According to PBE0@PBE, monoclinic ordered Ga$_{0.75}$Al$_{0.25}$N (Cm) (+3% isotropic strain within the (001) plane) has a computed band gap of 3.51 eV. Experiment gives Ga0.75Al0.25N (alloy, amorphous) an optical gap of 4.1 eV (film, from transmission cutoff near 300 nm, UV-visible transmission).
At the DFT-PBE level, orthorhombic ordered Ta$_{0.5}$Nb$_{0.5}$O$_2$ (Cmmm) (6 GPa) shows a density of states within about 0.2 eV of the Fermi level of 0.494 states/eV per atom.
At the GFN1-xTB (tight binding) level, rhombohedral N$_8$PbSi$_5$ (R-3m) (remark: without LO-TO splitting) shows a highest zone-center phonon frequency of 735 cm-1.
According to PET-MAD-S 1.6 (machine-learned potential), cubic O$_2$Sn (Fd-3m) has a bulk modulus of 93 GPa. Measurements on O2Sn (P42/mnm) find a bulk modulus of 212.3 GPa (adiabatic).
According to DFT-r2SCAN, La2VAlO6 (P4/mmm) has a density of states within about 0.2 eV of the Fermi level of 0.196 states/eV per atom and a spin polarisation near the Fermi level of 99.60 %.
According to DFT (LDA), rhombohedral CSiSn$_2$ (R3m) has a density of states within about 0.2 eV of the Fermi level of 0.392 states/eV per atom and a mean Fermi velocity of 7.564 10⁵ m/s.
At the PET-OMAD-S (machine-learned potential) level, tetragonal CrMoSe$_{12}$TeW (P4) (remark: without LO-TO splitting) shows a highest zone-center phonon frequency of 441 cm-1.
At the vdW-DF-cx level, trigonal AlAsGaN (P3m1) shows a volume of 17.0 Å³/atom.
At the DFT (LDA) level, monoclinic BiP$_6$ (C2/m) shows a formation energy of 0.15 eV/atom.
According to GFN1-xTB (tight binding), willemite-II N$_4$Si$_3$ (+1.5% uniaxial deformation along [111]) has a computed band gap of 4.54 eV. Experimentally, unstrained N4Si3 (amorphous) has a band gap of 5.0 eV (approximate value).
According to PBE+D3(BJ), cubic perovskite F$_3$MgRb (remark: doubtful) has a hole mass (harmonic mean over directions) of 2.603 m_e.
At the HSE06@PBE level, Hf$_2$O$_7$Y$_2$ pyrochlore shows a computed band gap of 4.93 eV.
At the MACE-MPA-0 (machine-learned potential) level, orthorhombic CNTaV (Pmm2) (+0.75% uniaxial deformation along [100]) shows an energy relative to the unstrained cell of 0.930 meV/atom and a uniaxial stress, positive in tension of 3.978 GPa.
According to PET-OMat-S+D3(BJ) (machine-learned potential), thortveitite (O$_7$Sc$_2$Si$_2$) ((001)-plane biaxial strain: +2%, cell clamped out of plane) has an energy relative to the unstrained cell of 10.04 meV/atom and a mean in-plane stress, positive in tension of 6.615 GPa.
At the r2SCAN+rVV10 level, rhombohedral BiFe$_2$O$_6$Sc (R3) (remark: not the ground state) shows a volume of 11.7 Å³/atom.
According to DFT-PBE, cubic Ag (Im-3m) has a density of states within about 0.2 eV of the Fermi level of 0.289 states/eV per atom and a mean Fermi velocity of 13.62 10⁵ m/s.
At the PET-OMat-S (machine-learned potential) level, monoclinic BLiSe$_2$ (Cm) (10 GPa) shows a volume of 15.8 Å³/atom.
According to DFT-PBE, orthorhombic ordered AlSb$_{0.75}$As$_{0.25}$ (Amm2) ((001)-plane biaxial strain: +1.6%, cell clamped out of plane) has a computed band gap of 0.30 eV.
At the DFT-PBEsol level, trigonal CHfN$_2$Ta$_2$ (P-3m1) shows a formation energy of -1.27 eV/atom.
According to DFT (LDA), cubic GaSi (Fm-3m) has a formation energy of 0.26 eV/atom.
According to DFT (LDA), trigonal B$_2$NP (P3m1) (remark: doubtful: it includes the strain energy of another functional's geometry) has a formation energy of -0.41 eV/atom.
According to DFT (LDA), orthorhombic BGaN$_4$Sb$_2$ (Pmm2) (remark: doubtful: it includes the strain energy of another functional's geometry) has a formation energy of 0.33 eV/atom.
At the MACE-MPA-0 (machine-learned potential) level, tetragonal ordered Ge$_{0.1}$Si$_{0.9}$ (I-4) (-1.6% isotropic strain within the (001) plane) shows an energy relative to the unstrained cell of 4.186 meV/atom and a mean in-plane stress, positive in tension of -2.034 GPa.
At the HSE06@PBE level, a two-dimensional structure of GaS (ΔL/L$_0$ = +1.6% along the in-plane direction orthogonal to a shortest lattice vector, other dimensions clamped) shows a computed band gap of 3.10 eV.
According to DFT-r2SCAN, tetragonal GeO$_4$Ti (P-42$_1$m) has a mean electron effective mass of 1.49 m_e.
According to PET-OMat-S (machine-learned potential), monoclinic CdMnO$_2$ (C2/m) (remark: doubtful) has a shear modulus (Hill average) of 48.21 GPa, a Young's modulus (Hill average) of 128.8 GPa, a Poisson's ratio (Hill average) of 0.336, a longitudinal speed of sound in a polycrystal of 5.444 km/s, a transverse speed of sound in a polycrystal of 2.705 km/s and an elastic Debye temperature of 388.8 K.
At the PBE+U level, triclinic Mn$_2$Na$_2$O$_7$V (P-1) shows a net magnetic moment of 0.58 μB/atom.
According to rSCAN, cubic NbW (Pm-3m) has a density of states within about 0.2 eV of the Fermi level of 0.570 states/eV per atom and a mean Fermi velocity of 8.366 10⁵ m/s.
According to DFT-r2SCAN, tetragonal Al$_4$CoPt (P4/mmm) has a volume of 16.0 Å³/atom.
According to PBE+D3(BJ), Mo2SSe3 (P3m1) (+0.75% biaxial strain in the (0001) plane) has a volume of 19.3 Å³/atom.
According to MACE-MPA-0 (machine-learned potential), trigonal ordered Cd$_{0.5}$Zn$_{0.5}$Te (P3m1) has a lowest optical phonon at the zone centre (negative if imaginary) of 34.29 cm⁻¹.
According to HSE06@PBE, orthorhombic ordered Ge$_{0.5}$Si$_{0.5}$O$_2$ (C222$_1$) has a computed band gap of 6.32 eV.